DFT results

Calculations on AgAuZn in P-6m2, hexagonal with r2SCAN yield a spectral width of the hyperbolic regime of 0.00 eV and an average imaginary part of the interband relative permittivity (800–2500 nm) of 20.
With r2SCAN, we obtain for Al2CoMn in P4/mmm, tetragonal a spectral width of the hyperbolic regime of 0.00 eV and an average imaginary part of the interband relative permittivity (800–2500 nm) of 23.
Calculations on Ag2Au4Ba3 in C2/m, monoclinic with r2SCAN yield a spectral width of the hyperbolic regime of 0.00 eV and an average imaginary part of the interband relative permittivity (800–2500 nm) of 16.
With r2SCAN, we obtain for Mg8CuIn2 in Immm a spectral width of the hyperbolic regime of 0.00 eV and an average imaginary part of the interband relative permittivity (800–2500 nm) of 45.
With r2SCAN, we obtain for AgGe4La2Rh3 in P-4m2, tetragonal a spectral width of the hyperbolic regime of 0.00 eV and an average imaginary part of the interband relative permittivity (800–2500 nm) of 42.
Calculations on Ag3La3Pd2 in Cmcm, orthorhombic with r2SCAN yield a spectral width of the hyperbolic regime of 0.00 eV and an average imaginary part of the interband relative permittivity (800–2500 nm) of 36.
With r2SCAN, we obtain for Cu5Ga2Zn2 in C2/m, monoclinic a spectral width of the hyperbolic regime of 0.00 eV and an average imaginary part of the interband relative permittivity (800–2500 nm) of 43.
With r2SCAN, we obtain for La2PdCu6Al3 in P2/m a spectral width of the hyperbolic regime of 0.00 eV and an average imaginary part of the interband relative permittivity (800–2500 nm) of 43.
Calculations on MoPtV2 in P4/mmm, tetragonal with r2SCAN yield a spectral width of the hyperbolic regime of 0.00 eV and an average imaginary part of the interband relative permittivity (800–2500 nm) of 63.
With r2SCAN, we obtain for AgAl4Ga in P2_1/m, monoclinic a spectral width of the hyperbolic regime of 0.00 eV and an average imaginary part of the interband relative permittivity (800–2500 nm) of 94.
With r2SCAN, we obtain for Ca2Ni4GaSn3 in P-4m2 a spectral width of the hyperbolic regime of 0.00 eV and an average imaginary part of the interband relative permittivity (800–2500 nm) of 30.
With r2SCAN, we obtain for Zr2Se2S in Immm a spectral width of the hyperbolic regime of 0.49 eV and an average imaginary part of the interband relative permittivity (800–2500 nm) of 4.8.
Calculations on AgGa2In8 in Immm, orthorhombic with r2SCAN yield a spectral width of the hyperbolic regime of 0.00 eV and an average imaginary part of the interband relative permittivity (800–2500 nm) of 88.
Calculations on Fe6RhSi in P4/mmm, tetragonal with r2SCAN yield a spectral width of the hyperbolic regime of 0.00 eV and an average imaginary part of the interband relative permittivity (800–2500 nm) of 41.
With r2SCAN+U, we obtain for BiCoRhO6 in P312 a spectral width of the hyperbolic regime of 0.00 eV and an average imaginary part of the interband relative permittivity (800–2500 nm) of 19.
With r2SCAN, we obtain for LaYPd5Si2 in P4/mmm a spectral width of the hyperbolic regime of 0.00 eV and an average imaginary part of the interband relative permittivity (800–2500 nm) of 33.